Ca diffusing interstitially in β-trisilicon tetranitride in P63/m, no. 176 (path: the lowest for long-range travel along one line, charge +2) was studied in PBEsol (remark: not checked against measurements), where its lowest principal component of the activation elastic dipole tensor, transition state minus the orientation average of the ground state (positive if the crystal expands) equals -0.2 eV, its intermediate principal component of the activation elastic dipole, saddle point minus orientation-averaged ground state (positive if it expands the crystal) equals 1.2 eV and its max. principal value of the migration dipole tensor, transition state minus orientational average of the ground state (> 0 for expansion) equals 1.2 eV.

Within optB88-vdW//r²SCAN+rVV10, the reaction O-H* + Hf(NMe2)4 → O-Hf(NMe2)3* + HNMe2 (Hf(NMe2)4 = tetrakis(dimethylamido)hafnium) at a full inhibitor layer of benzotriazole (bound by benzotriazole + OH* → C6H4N3* + H2O; 2.1 per nm²) on amorphous SiO2 surface bearing 4.1 OH groups per nm² (surface cell area 1.45 nm²) (remark: not checked against measurements; one patch of a glass that a learned potential made; the slab has a lower form) is found to have a ΔE_TS (vs. separated reactants) of -0.62 eV, a transition-state energy relative to the adsorbed state of 0.61 eV, a reaction energy to the adsorbed products, relative to the separated reactants of -2.29 eV and an overall reaction energy, separated reactants to separated products of -1.56 eV.

Within r2SCAN, V,N-codoped polar orthorhombic HfO2 (Pca2₁) with V on 3.12% of cation sites and N on 1.56% of anion sites (zero pressure, one Hf31VO63N SQS) (remark: not checked against measurements) is found to have a one third of the trace of the optical dielectric tensor of 4.81.

Within transition-state theory on HSE06-D3(BJ)//r²SCAN+rVV10, MoO2Cl2 adsorbed on a full inhibitor layer of (dimethylamino)trimethylsilane (bound by SiMe3(NMe2) + H* → SiC3H9* + C2H7N; 2.5 per nm²), less one molecule per cell, on a-Si2N2O surface with 1.7 NH2 nm⁻², 3.4 OH nm⁻² and 3.4 NH nm⁻² (in-plane cell area 1.18 nm², pressure of the gas 10 Pa) (remark: not checked against measurements; one patch of a glass that a learned potential made; the slab has a lower form; with estimated vibrations) is found to have a log10 of the equilibrium site occupancy (fraction of sites) by the intact molecule at 400 °C, neglecting reactions of -5.5.

the gas-phase dissociative electron attachment e⁻ + SnMe3F → SnMe3 + F⁻ was studied in ωB97M-V//ωB97X-D3(BJ) (remark: not checked against measurements), where its reaction threshold energy from thermochemistry at 0 K equals 2.00 eV.

gaseous Ni(C2H4)(CO) (name: carbonyl(ethylene)nickel) was studied in B2GP-PLYP-D3(BJ)//ωB97X-D3(BJ) (remark: not checked against measurements), where its EA (vertical) equals 0.16 eV.

Within PBEsol, polar orthorhombic (Pca21) ZrO2 with 12.5% Ge on the cation sites, the dopants filling adjacent cation planes in turn, normal to the a axis (fully relaxed Zr28Ge4O64 supercell, single-domain, x_1 along the long axis and x_3 along P, with P referenced to fluorite) (remark: not checked against measurements) is found to have a d33 of -2.3 pm/V, a d31 of -2.4 pm/V, a d32 of -3.2 pm/V, a d15 of -3.1 pm/V, a d24 of 10.6 pm/V and a film piezoelectric modulus d33,f under substrate clamping, along c of -4.16 pm/V.

The Zr–vacancy complex (Zr_Al–V_N) in 2H-aluminium nitride (most stable configuration of each charge state) was studied in r2SCAN (remark: not checked against measurements), where its relaxation volume ΔV_rel of the 0 charge state equals 6.4 Å³, its biaxial strain coefficient of the formation energy, (001) plane, tensile strain positive, charge state q = 0 equals -170 meV/%, its lowest slope of formation energy vs. tensile strain among defect orientations, uniaxial stress along [100], charge 0 equals -96 meV/% and its strain sensitivity of the defect formation energy under [100] uniaxial tensile stress, signed maximum over orientations (q = 0) equals -43 meV/%.

the reaction Cu(vtms)* → Cu* + vtms* on Al-terminated θ-CuAl2(001) (vtms: vinyltrimethylsilane, SiC5H12) was studied in r²SCAN+rVV10//rev-vdW-DF2 (remark: this method puts whole depositions too far uphill; the surface itself rearranges), where its reaction energy for separately adsorbed reactants and products equals -0.37 eV.

Within rev-vdW-DF2//r²SCAN+rVV10, the reaction O(surface) + 2 HF(g) → 2 F(surface) + H2O(g) on fluorinated wurtzite-phase ZnO(10-10) in a rearranged configuration carrying F, with O atoms replaced at an areal density of 3.0 nm⁻², each by 2 F (1.34 nm² supercell) (remark: not checked against measurements; a rebuilt layer, which a real surface needn't reach) is found to have a mean differential reaction energy over the range from zero to this coverage of -1.18 eV and a mean energy of reaction for raising the coverage from 2.2 per nm² to this value of -1.14 eV.

Within HSE06, F on O's site next to N on O's site in MgO in Fm-3m (in its lowest form at each charge) (remark: not checked against measurements) is found to have a P_min (q = 0), lowest principal value of the elastic dipole tensor P_ij (P > 0 for expansion) of 5.3 eV, an intermediate eigenvalue of the elastic dipole tensor in charge state 0 (positive for lattice expansion) of 5.5 eV and a highest principal component of the elastic dipole tensor, P_max (charge state 0, positive for expansion of the host) of 5.9 eV.

the (22-41) symmetric tilt boundary about the [1-100] axis in hexagonal close-packed Ru was studied in r2SCAN, where its site-to-nucleus distance of the largest interstitial site equals 2.04 angstrom.

Mo migration by the interstitial mechanism in Ti2AlN in P63/mmc was studied in PBEsol on r²SCAN geometries (remark: not checked against measurements), where its migration barrier within the (001) plane equals 0.36 eV and its dissolution energy of Mo at the rate-limiting saddle point (reference: bulk molybdenum) equals 3.81 eV.

Within r²SCAN+rVV10, antipolar orthorhombic (Pbca) HfO2 with Ba on 3.12% of the cation sites and compensating vacancies on 1.56% of the O sites (clamped to the polar phase's (001) plane at -2% biaxial strain, in its own lowest orientation, one quasi-random Hf31BaO63 cell) is found to have an average Bader charge of Ba of 1.53 e, an average Bader charge of Hf of 2.72 e and an average Bader charge of O of -1.36 e.

the reaction BNB* → BN* + B* on Ir(211) was studied in harmonic transition-state theory on optB88-vdW//rev-vdW-DF2 (remark: the same calculation in rev-vdW-DF2 missed its lab check on barriers), where its base-10 logarithm of the forward reaction rate constant in s⁻¹ at 200 °C equals -1.3, its base-10 logarithm of the forward reaction rate constant in s⁻¹ at 300 °C equals 1.2, its base-10 logarithm of the forward reaction rate constant in s⁻¹ at 400 °C equals 2.9 and its log10 of the site-normalized backward rate constant in s⁻¹ at unit coverages, 300 °C equals -2.9.

Within HSE06 on r²SCAN geometries, an O atom (bonded to 3 In and 1 Zn; 3.46 Å from the defect) at an O vacancy (charge 0; the missing O was bonded to 2 In and 1 Zn; nearest metals In at 1.8 Å, Zn at 2.2 Å, In at 2.5 Å, Ga at 3.3 Å and In at 3.6 Å) in low-density amorphous InGaZnO4 (4.75 g/cm³) (remark: such values missed their lab check; a learned potential made the glass; includes a lasting rearrangement of the glass) is found to have a ¹⁷O quadrupolar coupling constant C_Q of 3.63 MHz.

A Cl atom (in Cl3Ta; bonded to Ta, and to Ni of the surface; one of 2 alike) of reacted TaCl5 (split into Cl3Ta (on Ni and Si) and 2 × Cl (on Si)) on pristine (010) facet of Pnma NiSi (smallest lattice constant b) (adsorbate coverage of 0.89 per nm²) was studied in RPBE ΔSCF on r²SCAN+rVV10 geometries (remark: not checked against measurements; the thin slab distorts; the surface is metastable, as it has a lower form; other products may be lower), where its shift in chlorine 2p3/2 binding energy, referred to the vacuum level by adding the adsorbate-free surface's work function, from the average for nonequivalent Ta-bonded Cl atoms in TaCl5 vapor equals -2.06 eV.

Within PBEsol, substitutional Y on the Mo site at an edge dislocation with a ⟨100⟩ Burgers vector in molybdenum in Im-3m, no. 229 (slip vector ⟨100⟩ on (011), line sense along ⟨011⟩, one defect per 8.9 Å of dislocation length) (remark: the same calculation in r2SCAN missed its lab check in other metals) is found to have a defect–dislocation binding energy, positive for attraction of 2.49 eV.

Within RPBE, titanium replacing aluminum at a Σ5 (310)[001] symmetrical tilt boundary in CsCl-structured RuAl (segregant areal density 1.18 nm^-2) (remark: not checked against measurements; the solute's site lies off the boundary plane) is found to have a segregation energy from the same sort of site in bulk RuAl (negative if bound) at the most stable site of 0.10 eV.

Within a collision-limit estimate on CCSD(T)//PBE0-D3(BJ) with Lindemann falloff, the gas-phase reaction cyclo[C(CH3)(SiH3)CHCHCHCH] → MeCp + SiH3 (remark: not checked against measurements) is found to have a log10 of the upper limit to the rate constant in s⁻¹ at 300 °C in 100 Pa of N2 of -6.1.

V_O + S near the interface of a-SiO2 on a-InGaZnO4 (model 2) (1.3 Å into the a-InGaZnO4 from interface 2) was studied in HSE06 (remark: one site in one model; the glass itself may hold the carrier; includes a wider rearrangement of the stack; an unsure charge correction; its depth differs with its charge; this method missed its lab check), where its (+4/+2) charge transition level above the VBM of amorphous InGaZnO4 equals 1.88 eV.

the splitting of SnS(g) into atomic tin and atomic sulfur was studied in B2GP-PLYP-D3(BJ)//ωB97X-D3(BJ) (remark: not checked against measurements; an atom's spin-orbit lowering may be too small), where its 0 K bond dissociation energy equals 4.87 eV.

an N dangling bond (back-bonded to two Ga and one Al) near the Al2O3/Al0.25Ga0.75N(0001) interface (1.1 Å into the Al0.25Ga0.75N from interface 2, the N face, (000-1), of Al0.25Ga0.75N against Al2O3, total charge +1, reaction: among the atoms of N-H + H on an anion, a step that breaks N-H and O-H and forms N-H and O-H) was studied in HSE06 (remark: one path at one site in one model; not checked against measurements), where its ΔE of the initial state vs. lone neutral DB, free H2 and one hole at E_VBM(Al0.25Ga0.75N) equals -3.78 eV and its relative energy of the final state (zero = isolated neutral dangling bond + H2 gas + hole at E_V of Al0.25Ga0.75N) equals -3.78 eV.

Within r2SCAN, S segregated at the Σ5 (210)[001] symmetric tilt grain boundary in fcc Ag (one solute per 0.75 nm² of boundary area) (remark: not checked against measurements) is found to have a free surface segregation energy E_seg (bulk Ag substitutional reference, as-cleaved solute site, exothermic negative) of -1.24 eV.